DFT results

* SnGeHfZrO6 (R3m): DFT-PBE ρ 6.260 g/cm³, average distance from each atom to its closest neighbor 2.041 Å, a-axis length 5.875 Å, unit-cell parameter c 14.83 Å, average nearest-neighbor distance at the 3-coordinate Ge site 2.015 Å
* L21 AuAgZn2, +1.6% biaxial strain in the (001) plane: DFT-PBEsol ρ 11.89 g/cm³, average distance from each atom to its closest neighbor 2.705 Å, distance from gold to the closest atom in its first coordination shell 2.705 Å, distance from Au to its farthest first-shell neighbor 2.705 Å, out-of-plane strain normal to (001) -2.989 %
* cubic CaF2, -1.5% uniaxial strain along [110]: DFT-r2SCAN ρ 3.219 g/cm³, average distance from each atom to its closest neighbor 2.345 Å, distance from calcium to the closest atom in its first coordination shell 2.345 Å, distance from Ca to its farthest first-shell neighbor 2.368 Å, strain averaged over the two transverse directions 0.476 %; vs experiment: unstrained CaF2 (CaF2 type, Fm-3m): density 3.18 g/cm³
* KTiOSe (Pmm2): DFT-PBEsol ρ 3.264 g/cm³, average distance from each atom to its closest neighbor 2.238 Å, a-axis length 3.494 Å, cell length b 4.247 Å, unit-cell parameter c 6.238 Å, average nearest-neighbor distance at the 2-coordinate K site 2.653 Å
* TaNbN2 (P-6m2): DFT-PBEsol ρ 11.78 g/cm³, average distance from each atom to its closest neighbor 2.213 Å
* Fe6Zn2BN (P4/mmm): DFT-PBE ρ 7.476 g/cm³, average distance from each atom to its closest neighbor 2.033 Å, a-axis length 3.790 Å, unit-cell parameter c 7.586 Å, average nearest-neighbor distance at the 2-coordinate Fe site 1.896 Å
* B3 BeTe: DFT-r2SCAN ρ 4.998 g/cm³, average distance from each atom to its closest neighbor 2.452 Å, a-axis length 5.663 Å, average nearest-neighbor distance at the 4-coordinate Be site 2.452 Å; vs experiment: density 5.09 g/cm³, a = 5.61 Å (sphalerite)
* Hf2ZrCN2 (C2), C2 order: DFT-PBEsol ρ 11.45 g/cm³, average distance from each atom to its closest neighbor 2.256 Å, a-axis length 5.577 Å, cell length b 9.663 Å, unit-cell parameter c 5.576 Å, lattice angle β of the conventional cell 109.5 deg
* In2PAs (P3m1): DFT-PBE ρ 4.974 g/cm³, average distance from each atom to its closest neighbor 2.610 Å, a-axis length 4.285 Å, unit-cell parameter c 7.045 Å, average nearest-neighbor distance at the 4-coordinate In site 2.630 Å
* Li2VO3 (Cc), spins alternating (100) planes: DFT-PBE ρ 3.658 g/cm³, average distance from each atom to its closest neighbor 1.946 Å
* VMn2 (P63/mmc): DFT-PBEsol ρ 7.815 g/cm³, average distance from each atom to its closest neighbor 2.378 Å, a-axis length 4.595 Å, unit-cell parameter c 7.476 Å, average nearest-neighbor distance at the 16-coordinate V site 2.716 Å
* InGaAl2S6 (Cm): DFT-PBEsol ρ 3.545 g/cm³, average distance from each atom to its closest neighbor 2.303 Å, a-axis length 15.91 Å, cell length b 3.681 Å, unit-cell parameter c 7.052 Å, lattice angle β of the conventional cell 102.2 deg
* K2SnO2 (Immm): DFT-PBEsol ρ 3.765 g/cm³, average distance from each atom to its closest neighbor 2.423 Å, a-axis length 3.431 Å, cell length b 5.300 Å, unit-cell parameter c 11.10 Å, average nearest-neighbor distance at the 4-coordinate Sn site 2.233 Å
* RuIrNi (P3m1): DFT-PBE ρ 14.68 g/cm³, average distance from each atom to its closest neighbor 2.608 Å, a-axis length 2.681 Å, unit-cell parameter c 6.397 Å, average nearest-neighbor distance at the 12-coordinate Ir site 2.669 Å
* Ti3AgS3 (P63/mmc): DFT (LDA) ρ 4.649 g/cm³, average distance from each atom to its closest neighbor 2.422 Å, a-axis length 8.010 Å, unit-cell parameter c 4.470 Å, average nearest-neighbor distance at the 11-coordinate Ti site 2.762 Å
* wurtzite MgTe (P63mc): DFT-PBE ρ 3.659 g/cm³, average distance from each atom to its closest neighbor 2.817 Å, a-axis length 4.607 Å, unit-cell parameter c 7.499 Å, average nearest-neighbor distance at the 4-coordinate Mg site 2.818 Å; vs experiment: density 3.85 g/cm³ (wurtzite), a = 4.52, c = 7.33 Å (wurtzite)